Compound; Symmetry; Case; Functional; Remark; Result
DyFe4Cu3O12; Im-3; neutral Fe vacancy, 40-atom cell; HSE06; -; net spin moment of the cell 20 μB
FeCo; -; thin (110)-oriented layer, roughly 8 Å in thickness, outermost Fe sites occupied by Ru; WC; -; net moment 1.89 μB per atom
Mn2BaGe2 (100) surface; #139; film thickness 8.1 Å; r²SCAN; -; net moment 1.00 μB per atom
ZrGe; Pnma; (001) surface, 5.4 Å film; PBEsol; -; work function 4.00 eV
Y3As2Bi (10-10) surface; #164; film thickness 10.7 Å; SevenNet-0 (machine-learned potential); -; surface energy 1.32 J/m²
Ga3P2As (010) surface; #9; film thickness 5.8 Å; HSE06; -; calculated band gap 1.05 eV
ordered CaMg0.5Zn1.5; #194; neutral Ca vacancy, simulation box of 36 atoms; PBEsol; -; density of states within about 0.4 eV of the Fermi level 0.552 states/eV per atom
Zn4AgAu2 (10-11) surface; #166; film thickness 3.7 Å; HSEsol; -; work function 3.84 eV
CsP2H3O6; #2; Si substitutional on P (site 2 of 2), substitution level 1/4; HSE06; -; "calculated widest gap near the Fermi level 4.251 eV; calculated gap between filled and empty levels 2.207 eV; net spin moment of the cell 1 μB; largest spin moment on one atom 0.110 μB"
H4MnS2Cl2; C2/m; -; r2SCAN+D3(BJ); -; largest spin moment on one atom 4.511 μB
ZnAgCuBr4; #16; -; r²SCAN; -; volume 28.2 Å³ per atom
Bi2SSe2; Pnma; (010) surface, 6.1 Å film; HSE12; -; calculated band gap 2.30 eV
GaIn2As2Sb; #25; Al substitutional on Ga (next to 4 As), substitution level 1/4; r²SCAN; -; substitution energy -0.38 eV
Ba3SrTa2O9; P-3m1; Y substituting for Ta, 1 in 4; LDA; -; "net spin moment of the cell 2 μB; largest spin moment on one atom 0.621 μB"
Ga2AgAsSe2 (100) surface; #119; film thickness 6.0 Å; WC; doubtful; work function 4.65 eV
Al3PdZr3Ge2; #157; Si substitutional on Ge, substitution level 1/6; PBEsol; -; density of states within about 0.4 eV of the Fermi level 0.641 states/eV per atom
Al6P5Sb (100) surface; #5; film thickness 11.8 Å; r²SCAN; -; surface energy 1.00 J/m²
ordered BaMg2In1.5Ga0.5; #21; -; rev-vdW-DF2; -; density of states within about 0.4 eV of the Fermi level 0.604 states/eV per atom
Cu2Ir3; #166; -; PBEsol; -; "elastic constant C33 450.8 GPa; elastic constant C44 98.09 GPa; Poisson's ratio (Hill average) 0.302; longitudinal speed of sound in a polycrystal 5.104 km/s; transverse speed of sound in a polycrystal 2.720 km/s; elastic Debye temperature 382.9 K"
In2Sc3Y3N8; #10; neutral In vacancy (site 2 of 2), 32-atom supercell, referenced to the pure elements; PET-OMat-S (machine-learned potential); -; defect formation energy 5.12 eV
Nb4BSi (101) surface; #124; film thickness 5.7 Å; PBEsol; -; surface energy 2.89 J/m²
HgGe2S2 (11-20) surface; #166; film thickness 7.1 Å; PBEsol; -; surface energy 0.31 J/m²
molybdenum ditelluride (MoTe2); #187; 2D form, layer number N = 1; r2SCAN+rVV10; -; cleavage energy 0.22 J/m²
Au3Ni4 (101) surface; #139; film thickness 8.2 Å; r²SCAN; -; work function 4.85 eV
AlCu2LaMg (100) surface; #119; film thickness 6.2 Å; TM; doubtful; density of states within about 0.2 eV of the Fermi level 0.920 states/eV per atom
Pt2Pd3Yb; #65; -; r²SCAN; doubtful: two programs disagree under PBEsol; density of states within about 0.4 eV of the Fermi level 0.711 states/eV per atom
Cu2CaSr2; #127; neutral interstitial B atom, simulation box of 30 atoms; HSE06; -; density of states within about 0.4 eV of the Fermi level 0.544 states/eV per atom
AuAsTe4; C2/m; neutral Te interstitial, 36-atom cell, from the pure elements; HSE06; doubtful: it includes the strain energy of another functional's geometry; defect formation energy 1.61 eV
Zn2CdBe2Se5; #160; neutral Be interstitial, 40-atom supercell, referenced to the pure elements; r²SCAN; -; defect formation energy 2.38 eV
CaPtGa; P-6m2; -; r²SCAN; -; "lattice constant a 4.280 Å; lattice constant c 4.072 Å"
ZrTiSi4; Pmma; -; PBEsol; -; volume 15.1 Å³ per atom
YSc5AlN7; Cm; neutral Sc vacancy (site 4 of 5), 42-atom cell, from the pure elements; PBEsol; -; defect formation energy 9.44 eV